the gas-phase dissociative electron attachment e⁻ + IrOCl2 → IrOCl⁻ + Cl by r²SCAN-D4//ωB97X-D3(BJ) (remark: not checked against measurements; a ground state's spin is unsure) → thermochemical threshold energy at 0 K 0.69 eV
the gas-phase dissociative electron attachment e⁻ + SiEt4 → SiEt3⁻ + C2H5 by ωB97M-V//ωB97X-D3(BJ) (remark: not checked against measurements) → thermochemical threshold energy at 0 K 2.78 eV
O-loss channel forming AlCl⁻ in DEA to gaseous AlOCl by PBE0-D3(BJ)//ωB97X-D3(BJ) (remark: not checked against measurements) → thermochemical threshold energy at 0 K 3.87 eV
electron attachment to an isolated Mg(SiH3)2 molecule with dissociation into neutral Mg(SiH3) and the SiH3⁻ anion by B2GP-PLYP-D3(BJ)//ωB97X-D3(BJ) (remark: not checked against measurements) → thermochemical threshold energy at 0 K 1.19 eV
gas-phase dissociative electron attachment e⁻ + Se(tBu)Cl → Se(tBu) + Cl⁻ by CCSD(T)//ωB97X-D3(BJ) (remark: not checked against measurements) → thermochemical threshold energy at 0 K -0.81 eV
polar dissociation of an isolated WHF4 molecule to WF4⁺ and H⁻ by electron impact by ωB97M-V//ωB97X-D3(BJ) (remark: not checked against measurements) → thermochemical threshold energy at 0 K 10.58 eV
gas-phase dissociative ionization e⁻ + HfCl(NMe2) → HfCl⁺ + NMe2 + 2 e⁻ by PBE0-D3(BJ)//ωB97X-D3(BJ) (remark: not checked against measurements; the spin-orbit correction may lower a closed shell slightly too much) → thermochemical threshold energy at 0 K 10.92 eV
gas-phase dissociative electron attachment e⁻ + GaCl3(SMe2) → GaCl2(SMe2) + Cl⁻ by B2GP-PLYP-D3(BJ)//ωB97X-D3(BJ) (remark: not checked against measurements) → thermochemical threshold energy at 0 K 0.90 eV